crystal & case & functional & remark & result \\
\hline
ruthenium at the coherent interface between copper (111) and bilayer hexagonal BN & area per solute 0.66 nm², supercell with 1:1 surface cells, rotation angle 0°, in-plane strains in BN of 0.7% and 0.7% & rev-vdW-DF2 & the same calculation in r2SCAN missed its lab check; an idealized interface, with no sites tried inside the BN; includes a transfer of charge that parted faces wouldn't have & free-surface minus interface segregation energy per solute atom (Rice-Wang, negative = embrittling), with the solute on the BN fracture surface 4.70 eV \\
gaseous CuCl(CNMe) & name: chloro(methyl isocyanide)copper & binary-encounter-Bethe (BEB) theory on G0W0 levels//ωB97X-D3(BJ) & not checked against measurements & total electron-impact ionization cross section Q$_{ion}$(10 eV) 0.185 Å²; total electron-impact ionization cross section Q$_{ion}$(12 eV) 0.889 Å²; total electron-impact ionization cross section Q$_{ion}$(15 eV) 2.11 Å²; total electron-impact ionization cross section Q$_{ion}$(20 eV) 4.38 Å²; total electron-impact ionization cross section Q$_{ion}$(30 eV) 8.12 Å²; total electron-impact ionization cross section Q$_{ion}$(50 eV) 11.7 Å² \\
C on Si's site near the interface of SiO2 on 4H-SiC(1-100) & 0.3 Å into the 4H-SiC from interface 2, at a site bonded to 3 C + 1 O & TASK & one site in one model; includes a wider rearrangement of the stack; the same calculation in HSE06 missed its lab check & effective electron correlation energy, U_eff, of the defect in charge state +1 -0.63 eV \\
Si(100)-(2×1), with one H on each dimer atom & reaction Si-H* + La(iPrCp)3 → Si-La(iPrCp)2* + iPrCpH (ligand exchange on a hydrogen-ended surface), 1.18 nm² cell & transition-state theory on rev-vdW-DF2//r2SCAN+rVV10 & not checked against measurements; crowded by its periodic images; the products lie above the transition state & log10 of the first-order rate constant in s⁻¹ for barrier crossing from the adsorbed state at 100 °C -1.9; log10 of the first-order rate constant in s⁻¹ for barrier crossing from the adsorbed state at 200 °C 1.2; log10 of the first-order rate constant in s⁻¹ for barrier crossing from the adsorbed state at 300 °C 3.2; log10 of the first-order rate constant in s⁻¹ for barrier crossing from the adsorbed state at 400 °C 4.7 \\